Computed values

Q: What does RPBE-D3//r2SCAN+rVV10 give for NF3 adsorbed on aminated monoclinic HfO2(001), with 3.8 bridging NH2 and 3.8 bridging OH per nm² (coverage 0.95 per nm², reacted: split into NF2 (on N) and F (on Hf), 1 F-N bond opened) (remark: not checked against measurements; the surface is metastable, as it has a lower form; other products may be lower)?
A: The energy of reactive adsorption from the gas phase, negative for exothermic adsorption is -2.35 eV.

Q: What does ωB97M-V//r2SCAN+rVV10 give for InMe3 adsorbed on bare tetragonal SrTiO3(001), TiO2-ended (coverage 0.83 per nm², reacted: split into InCH3 (on O) and 2 × CH3 (on Ti), 2 In-C bonds opened) (remark: not checked against measurements; the real surface's reconstruction is left out)?
A: The energy of reactive adsorption from the gas phase, negative for exothermic adsorption is -2.09 eV.